DFT results

Task: estimate the optPBE-vdW result for PtBaF$_6$ (R$\bar{3}$m).
Answer: elastic constant C33 115.7 GPa, elastic constant C44 19.41 GPa, Poisson's ratio (Hill average) 0.312, longitudinal speed of sound in a polycrystal 3.749 km/s, transverse speed of sound in a polycrystal 1.958 km/s and elastic Debye temperature 263.4 K

Task: estimate the DFT-PBEsol result for Ti6NiAs2 (P-62m).
Answer: elastic constant C33 217.4 GPa, elastic constant C44 102.0 GPa, Poisson's ratio (Hill average) 0.261, longitudinal speed of sound in a polycrystal 6.662 km/s, transverse speed of sound in a polycrystal 3.790 km/s and elastic Debye temperature 506.8 K

Q: What does PBE0 give for AgNaC$_2$ (P4/mmm)?
A: The elastic constant C33 is 348.4 GPa, the elastic constant C44 is 3.43 GPa and the Poisson's ratio (Hill average) is 0.287.

Task: estimate the DFT-PBEsol result for AlCu$_8$ (I4/mmm).
Answer: elastic constant C33 198.3 GPa, elastic constant C44 95.21 GPa, Poisson's ratio (Hill average) 0.338, longitudinal speed of sound in a polycrystal 5.297 km/s, transverse speed of sound in a polycrystal 2.622 km/s and elastic Debye temperature 386.9 K